## a-InGaZnO₄ (cooling rate 3 K/ps), O atom (neighbours In at 2.03 Å (which has 5 O), In at 2.13 Å (5 O), In at 2.20 Å (6 O); 2.76 Å from the defect) at an O vacancy (charge +2; the missing O was bonded to 1 In and 1 Ga; nearest metals In at 2.3 Å, Zn at 2.9 Å, Ga at 3.1 Å, In at 3.2 Å and In at 3.3 Å)
LAK with a full core hole on r2SCAN geometries results
remark: such values missed their lab check; a learned potential made the glass; includes a lasting rearrangement of the glass
O K-edge absorption onset shift relative to the same atom without the defect: -1.60 eV
O K-edge absorption centroid shift relative to the same atom without the defect: -0.15 eV